Calculated properties

Formula  Case  Functional  Remark  Transition-state energy relative to the gas-phase reactant [eV]
reaction Rh(acac)(CO)2* → Rh(CO)2* + acac* on Rh(111) precovered with 23.5 B per nm²  1.57 nm² cell, acac: acetylacetonate  rev-vdW-DF2  this method missed its lab check on clean surfaces' barriers; the layer has a lower arrangement that the search missed; the saddle has no imaginary mode on a rigid slab; the surface itself rearranges; the search may have missed a lower arrangement of the layer  -1.67
elementary step SiHBr3* → SiBr3* + H* on Si-terminated MoSi2(10-11) (hexagonal phase)  -  RPBE//rev-vdW-DF2  DFT didn't follow the whole path  0.82
the reaction Al(hfac)(CH3)2* → Al(hfac)(CH3)* + CH3* on Ru(0001)  hfac: hexafluoroacetylacetonate  RPBE//rev-vdW-DF2  -  0.26
reaction iPr-dad* → CH3CH(CH3)NCHCHNC(CH3)CH3* + H* on Ni/Si-terminated NiSi(111)  iPr-dad: 1,4-diisopropyl-1,4-diazabutadiene  optB88-vdW//rev-vdW-DF2  the same calculation in rev-vdW-DF2 missed its lab check  -2.17
reaction Cu(acac)2* → Cu(acac)* + acac* on Al-terminated θ-CuAl2(001) precovered with 10.9 O per nm²  1.83 nm² cell, acac: acetylacetonate  rev-vdW-DF2  this method missed its lab check on clean surfaces' barriers; the layer has a lower arrangement that the search missed; the surface itself rearranges; counts from the reactant's rearranged layer; the top may be too high, as its layer is in a higher form than the reactant's; only an estimate, as no saddle converged; further bonds break past the saddle  -4.05
the reaction MoBr4* → MoBr3* + Br* on Mo(110) precovered with 8.0 N per nm²  1.12 nm² cell  RPBE//rev-vdW-DF2  the saddle has no imaginary mode on a rigid slab; the layer rearranges into a higher form than its reference, and a lower one may exist  -0.49
reaction cyclo[CH(SiCl3)CHCHCHCH]* → cyclo[CH(SiCl2)CHCHCHCH]* + Cl* on Si-terminated TiSi(210) (axes b < c < a)  -  RPBE//rev-vdW-DF2  -  1.62
SiCl3CH3(ads) → SiCl2CH3(ads) + Cl(ads) on Si-terminated C54-phase TiSi2(111)  -  RPBE//rev-vdW-DF2  -  1.26
dissociation of adsorbed AlH2(CH2CHCH2) into adsorbed AlH(CH2CHCH2) and H on the Al/Ir-terminated IrAl(110) surface  -  RPBE//rev-vdW-DF2  the top lies below the separated reactants or products  -2.85
cleavage of Si3H8* into SiH3SiH2* and SiH3* on PtSi(011) terminated by Si (axis convention b < a < c)  -  RPBE//rev-vdW-DF2  -  1.15
the reaction SiBr3CH3* → SiBr3* + CH3* on Si-terminated tetragonal WSi2(112)  -  RPBE//rev-vdW-DF2  -  1.85
dissociation of SiI3N(C(CH3)(NCH3))(CH3)* into SiI2N(C(CH3)(NCH3))(CH3)* and I* on Si-terminated CoSi2(111)  -  r2SCAN+rVV10//rev-vdW-DF2  the same calculation in rev-vdW-DF2 missed its lab check  -0.51
bond cleavage in TaBr5* yielding TaBr4* + Br* on ε-TaN(10-11) terminated by N atoms  -  r2SCAN+rVV10//rev-vdW-DF2  the same calculation in rev-vdW-DF2 missed its lab check; it probably has a faster way to split; a reactant or product has no intact minimum  -4.88
dissociation of adsorbed AlF2I into adsorbed AlFI and F on the Al/Ni-terminated NiAl(110) surface  -  RPBE//rev-vdW-DF2  -  -0.53
reaction HiPr-amd* → iPr-amd* + H* on Co(0001)  HiPr-amd: N,N'-diisopropylacetamidine, iPr-amd: N,N'-diisopropylacetamidinate  RPBE//rev-vdW-DF2  -  1.65
surface reaction SiCl3N(C(CH3)(NCH3))(CH3)(ads) → Me-amd(ads) + SiCl3(ads) on CoSi(100) (Co/Si termination)  Me-amd: N,N'-dimethylacetamidinate  r2SCAN+rVV10//rev-vdW-DF2  the same calculation in rev-vdW-DF2 missed its lab check; DFT didn't follow the whole path; the slab's lower magnetic state isn't used  -1.27